Computed values

Within r2SCAN, TaZrBa2S6 [R-3m, #166] is found to have a volume of 24.6 Å³/atom.
C18H10N2SSe [Pmn2_1, #31] was studied in r2SCAN+rVV10, where its mean Bader basin volume (C) equals 10.1 Å³, its mean Bader basin volume (H) equals 6.4 Å³, its mean Bader basin volume (N) equals 16.9 Å³, its mean Bader basin volume (Se) equals 28.5 Å³ and its mean Bader basin volume (S) equals 26.0 Å³.
Within r2SCAN shifted to the HSE06 gap, Ag2Se2O7 [P-1, #2] is found to have a refractive index at long wavelengths of 1.92, an electronic permittivity of 3.71, a refractive index at 589 nm of 1.98, a birefringence at long wavelengths of 0.021, a birefringence at 589 nm of 0.027 and an onset of direct absorption at 1 per μm of 3.17 eV.
SrNa6Cl8 [Fm-3m, #225] was studied in r2SCAN+rVV10, where its volume equals 23.9 Å³/atom.
Rb2H2Te [C2/c, #15] was studied in r2SCAN+rVV10, where its field gradient Vzz (Rb) equals 0.99 ×10²¹ V/m², its field gradient's asymmetry (Rb) equals 0.08, its quadrupole coupling size (Rb) equals 3.19 MHz, its highest NQR line (Rb) equals 1.60 MHz, its field gradient Vzz (H) equals 3.08 ×10²¹ V/m² and its field gradient's asymmetry (H) equals 0.00.
TiInSbO6 [P-31c, #163] was studied in r2SCAN+SOC, where its valence spin splitting equals 0.00 meV, its valence spin splitting coefficient α equals 0.00 eV Å, its conduction spin splitting equals 0.00 meV and its conduction spin splitting coefficient α equals 0.00 eV Å.
Within r2SCAN+rVV10, VK2Se3 [P-1, #2] is found to have a mean electron effective mass of 6.20 m_e.
GeH3SBr3 [Pc] was studied in r2SCAN+SOC, where its r2SCAN gap with the coupling equals 1.51 eV.
Within r2SCAN, Sn2In2Ag3 [C2/m, #12] is found to have a colour CIELAB (L*) of 88, a colour CIELAB (a*) of 1, a colour CIELAB (b*) of 2 and a colour CIELAB (C*) of 2.
Within r2SCAN, Ga2Au3Pd3 [P-62m, #189] is found to have a bulk modulus of 155 GPa.
Within HSE06, Ga12PbO19 [P6_3/mmc, #194] is found to have a computed least direct gap of 4.19 eV, a computed band gap with spin-orbit coupling of 4.01 eV and a computed least direct gap with spin-orbit coupling of 4.19 eV.
GaAgCa2 [Fm-3m, #225] was studied in r2SCAN, where its nearest neighbours (Ca–Ag) equals 3.18 Å and its nearest neighbours (Ca–Ga) equals 3.18 Å.